DFT results

* NiPt5Fe6 (001) surface [#71], 5.6 Å film: DFT-r2SCAN specific surface energy 2.22 J m-2
* AlCu5Ag6 [#38], O_i^0 center, 36-atom cell, from the pure elements: DFT-PBEsol (remark: doubtful) defect formation energy -2.20 eV
* Ga5InP3As3 [#25], Ge_As center (site 1 of 2), 1 in 6: DFT-r2SCAN lattice parameter a 3.981 Å, unit-cell parameter b 11.98 Å, c-axis length 5.628 Å, average distance from the impurity site to the 4 nearest atoms 2.424 Å, atomic volume change ΔΩ/Ω_0 0.155 %
* Co2ZnAl3 [P4/mmm], (110) surface, 8.1 Å film: MVS N(E) within ~0.2 eV of E_F 0.406 states/eV per atom, spin polarization near the Fermi level -1.38 %, highest spin moment of any atom 1.261 μ_B
* PtIr3Ge4 [#6], Cu_Ir center (site 1 of 3), 1 in 12: DFT-PBEsol substitution energy 0.26 eV
* W2SO5 [#99]: DFT-r2SCAN (remark: doubtful) electron effective mass m* 0.31 m0
* Hg4Cd2MgTe7 [#8], Se_Te center (next to 3 Cd and 1 Hg), 1 in 21: DFT-PBEsol calculated HOMO-LUMO energy gap ΔE_HL 0.000 eV
* Pt5Se9Te [P3m1]: r2SCAN+D3(BJ) lattice parameter a 3.762 Å, c-axis length 26.11 Å